Within RPBE//rev-vdW-DF2, the reaction MoO2F2(g) + 2 NH3(g) → Mo(s) + N2(g) + 2 H2O(g) + 2 HF(g) (remark: this method missed its lab check, putting depositions too far uphill) is found to have a ZPE-uncorrected reaction energy (electronic energies only) of 2.33 eV, a ΔG_rxn (200 °C, each gas at 1 bar) of 0.96 eV, a ΔG_rxn (300 °C, each gas at 1 bar) of 0.70 eV and a ΔG_rxn (400 °C, each gas at 1 bar) of 0.44 eV.

the gas-phase dissociative ionization e⁻ + Ca(allyl)2 → Ca(allyl)⁺ + allyl + 2 e⁻ was studied in ωB97M-V//ωB97X-D3(BJ) (remark: not checked against measurements), where its thermodynamic threshold energy at 0 K equals 7.77 eV.

Within r2SCAN-D4/SMD//B3LYP-D4, the aqueous cleavage of the Si-N bond of Si(CH3)3-NHSiH3 (a cluster model of SiCN) by HF (3 further explicit waters, etchant at 1 mol/L, associative path) (remark: this method missed its lab check; the change with temperature is unreliable; ωB97M-V's Si-N barriers are far below those from measured etch rates) is found to have a log10 of the per-bond transition state theory rate in s⁻¹ at 80 °C in 1 M etchant of 4.9.

Within DLPNO-CCSD(T)/CBS//B3LYP-D4 plus ωB97M-V/SMD solvation, the aqueous cleavage of the B-O bond of B(OH)F-OSi(OH)3 (a cluster model of borosilicate glass) by water (3 further explicit waters, in pure water, associative path) (remark: this method missed its lab check) is found to have a free energy of the pre-reaction complex with respect to the isolated reactants at 25 °C of 9.2 kJ/mol, a Gibbs free energy of the first transition state (B-O bond formation) relative to the separated reactants at 25 °C of 24.6 kJ/mol, a relative Gibbs energy of intermediate 1 (adduct, 25 °C, separated reactants = 0) of 8.7 kJ/mol, a G(INT2, adduct) − G(separated reactants) at 25 °C of 22.8 kJ/mol, a ΔG(separated reactants → adduct IM3) at 25 °C of 32.0 kJ/mol and a fourth transition-state free energy with respect to infinitely separated reactants (boron–oxygen bond cleavage, 25 °C) of 37.1 kJ/mol.

The reaction Si-CH3 + H2 → Si-H + CH4 of one molecule with one Si-CH3 bond in Si22C22O33H66 supercell representing low-k OSG (SiCOH) with one terminal methyl per Si (at one 1.84 Å bond picked as typical, with the attacked Si bonded to 3 O and 1 C, and the leaving C to 3 H and 1 Si at angles of 110°, 111° and 113° to the bond, in the product) was studied in r2SCAN+rVV10 (remark: the glass is a bond-switching model), where its Si···H separation of the attacked centre and the guest molecule's attacking atom equals 1.47 angstrom.

an intermediate of the gas-phase protolysis Pt(CH3)3Cp + HCl → Pt(CH3)2CpCl + CH4 (singlet, whose only reacting bonds are the old Pt-C and the new H-C) was studied in ωB97X-D3(BJ), where its distance between the Pt and C atoms whose bond is broken in the reaction equals 2.45 angstrom, its Pt-C MBO (bond broken on reaction) equals 0.39, its distance between the H and Cl atoms whose bond is broken in the reaction equals 2.23 angstrom, its H-Cl MBO (bond broken on reaction) equals 0.19, its separation of the platinum and chlorine atoms between which the reaction forms a bond equals 3.34 angstrom and its Mayer bond order for the platinum–chlorine bond established in the course of the reaction equals 0.20.

The etch step (*Si)2(*SiH)SiH + HF(g) → (*Si)2(*SiH)SiF + H2(g) (HF replacing H) on dimer-reconstructed Si(100)-(2×1) surface with each dimer atom capped by one H (1.18 nm² cell) was studied in RPBE//r2SCAN+rVV10 (remark: not checked against measurements), where its adsorption energy E_ads prior to reaction, with negative values for exothermic adsorption equals 0.04 eV, its net reaction energy including product desorption, relative to the separated reactants equals -0.85 eV, its E(adsorbed products) − E(separated reactants) equals -0.83 eV and its product desorption energy equals -0.03 eV.

Within r2SCAN+rVV10, anatase-type TiO2 with Ti-site co-doping by 1 Sc and 1 Ta per 16 formula units (lowest arrangement found, stress-free, space group Pmm2) (remark: not checked against measurements) is found to have a mean titanium–ligand distance of 1.948 angstrom, an effective coordination number (ECoN) of Ti of 5.9, a mean scandium–ligand distance of 2.046 angstrom, an effective coordination number (ECoN) of Sc of 5.9, a mean tantalum–ligand distance of 1.963 angstrom and an effective coordination number (ECoN) of Ta of 5.9.

Within RPBE//rev-vdW-DF2, the decomposition of chemisorbed or physisorbed SiFI3 to surface-bound SiFI2 and I on Co/Si-terminated CoSi(100) (remark: not checked against measurements) is found to have a reaction energy with each species adsorbed separately of -0.65 eV.

monoclinic (P21/c) Hf0.5Zr0.5O2 with Ga on 6.25% of the cation sites and compensating vacancies on 1.56% of the O sites (clamped to the polar phase's (111) plane at -1% biaxial strain, in its own lowest orientation, one quasi-random Hf15Zr15Ga2O63 cell) was studied in r²SCAN (remark: not checked against measurements; the monoclinic phase is strongly distorted), where its energy referenced to the polar Pca21 film equals -9.3 meV per formula unit.

Within PBEsol on r2SCAN geometries, the I2 stacking fault on (0001) in InN (P63mc) (with 10×10²⁰ free electrons per cm³) (remark: not checked against measurements) is found to have a planar fault energy of 58.1 mJ/m².

The point defect Si(As) in gallium arsenide (charge -1, no free-carrier scattering, 1e20 defects/cm³) was studied in HSE06 (partly with r2SCAN force constants) + T-matrix and Boltzmann transport (remark: the same calculation in r2SCAN missed its lab check on dopants that give free carriers; the defect's scattering is probably a little low), where its average phonon-defect scattering rate at 0.5 THz equals 0.0054 ns⁻¹, its average phonon-defect scattering rate at 1 THz equals 0.096 ns⁻¹, its average phonon-defect scattering rate at 1.5 THz equals 0.65 ns⁻¹, its average phonon-defect scattering rate at 2 THz equals 5.5 ns⁻¹, its average phonon-defect scattering rate at 3 THz equals 20 ns⁻¹ and its average phonon-defect scattering rate at 4 THz equals 5.1 ns⁻¹.

Within harmonic transition-state theory on r2SCAN+rVV10//rev-vdW-DF2, the reaction CCH2CHC* + O* → CCHCHC* + OH* on Ru(0001) (remark: the same calculation in rev-vdW-DF2 missed its lab check on barriers) is found to have a common logarithm of the rate constant of the forward reaction in s⁻¹ per site, at 200 °C and unit coverages of -3.8, a common logarithm of the rate constant of the forward reaction in s⁻¹ per site, at 300 °C and unit coverages of -0.8, a common logarithm of the rate constant of the forward reaction in s⁻¹ per site, at 400 °C and unit coverages of 1.3 and a log10(k_rev/s⁻¹) at 300 °C, per site at unit coverages of 1.4.

the reaction cyclo[C(CH2CH3)(SiH3)CHCHCHCH]* → cyclo[C(CH2CH3)(SiH2)CHCHCHCH]* + H* on Si-terminated CoSi2(111) was studied in r2SCAN+rVV10//rev-vdW-DF2 (remark: not checked against measurements), where its reaction energy with each species adsorbed separately equals -1.58 eV.

The 7 O atoms (those within 4 Å of the defect) at interstitial H (charge -1; as H on metal; nearest metals In at 1.7 Å, Ga at 2.8 Å, Ga at 3.5 Å and Zn at 3.7 Å) in underdense amorphous InGaZnO4 of density 4.75 g/cm³ was studied in r²SCAN (remark: not checked against measurements; a learned potential made the glass; usually not the lowest form at this charge; without the cell's charged background, about 0.2 eV higher per unit of positive charge), where its average initial-state O 1s core-level binding energy shift relative to the same atoms in the defect-free structure equals -0.49 eV.

layered hexagonal AlN alloyed with Zn and Zr (12.5% and 12.5% of the cation sublattice, respectively), flat layers imposed (stress-free, one quasi-random Al36Zn6Zr6N48 cell) was studied in r2SCAN+rVV10, where its N effective coordination number equals 4.3 and its mean N bond length equals 1.977 angstrom.

Hf0.5Zr0.5O2 + 3.12 at.% Al + 3.12 at.% Ta (cation basis), orthorhombic Pbca, antipolar (stress-free, one quasi-random Hf15Zr15AlTaO64 cell) was studied in GGA-PBEsol (remark: not checked against measurements), where its pseudocubic short-axis length equals 4.994 angstrom, its intermediate pseudocubic lattice parameter equals 5.046 angstrom and its largest pseudocubic lattice parameter equals 5.214 angstrom.

Within PBE0-D3(BJ)//ωB97X-D3(BJ), the gas-phase dissociative electron attachment e⁻ + Si(iPr)4 → Si(iPr)3 + iPr⁻ (remark: not checked against measurements) is found to have a thermodynamic threshold energy at 0 K of 3.68 eV.

Within scalar-relativistic ωB97M-V, the Sc + Rh system (two neutral atoms in free space) (lowest electronic state found, head-on collision, by centre-of-mass energy) (remark: not checked against measurements) is found to have a turning-point distance for a collision energy of 1 eV of 1.552 angstrom, a turning-point distance for a collision energy of 3 eV of 1.503 angstrom, a turning-point distance for a collision energy of 10 eV of 1.390 angstrom, a turning-point distance for a collision energy of 30 eV of 1.229 angstrom, a turning-point distance for a collision energy of 100 eV of 1.007 angstrom and a turning-point distance for a collision energy of 300 eV of 0.800 angstrom.

gaseous IrBr (name: iridium monobromide) was studied in binary-encounter-Bethe (BEB) theory on Hartree-Fock orbitals with an ωB97M-V threshold (remark: not checked against measurements; Hartree-Fock's electronic state may differ from DFT's), where its total electron ionization (EI) cross-section maximum equals 10.4 Å² and its electron energy at the peak of the ionisation cross section equals 66 eV.

Within r²SCAN, Mn substituting for Al at the Σ3 (112)[1-10] symmetric tilt grain boundary in CsCl-type RhAl (substituting for Al 1.3 Å from the boundary plane, one solute atom per 0.87 nm²) (remark: not checked against measurements) is found to have a solute binding energy relative to a substitutional site in bulk RhAl, negative if bound of -0.04 eV.

Cl_Sc at the Σ11 (113)[1-10] symmetric tilt boundary in L1_2-ordered Al3Sc (one solute atom per 1.11 nm²) was studied in r²SCAN (remark: not checked against measurements), where its impurity segregation energy at the most favourable site with respect to a substitutional lattice site in bulk Al3Sc (negative = exothermic) equals -1.71 eV.

the polar Pca2₁ phase of HfO2 with 3.12 cat.% Ba and compensating vacancies on 1.56% of O sites ((001) film at +2% biaxial strain, one quasi-random Hf31BaO63 cell, lowest unconstrained path found for polarization reversal in 32 formula units) was studied in HSE06 on r2SCAN+rVV10 geometries (remark: not checked against measurements; the path passes a structure below both polar states; its saddle is one of uniform reversal), where its energy barrier to polarisation reversal, ΔEb equals 17.1 meV per formula unit.

Within r2SCAN+rVV10, H* on clean MgO(100) (coverage 0.71 per nm²) is found to have a shortest interfacial H-O bond, adsorbate H to substrate O of 1.00 angstrom.